First-principles data

[PBE] Ba₂ZrTaO₆ (P4/mmm), -2% [100] uniaxial strain: average volume per atom = 14 Å³/atom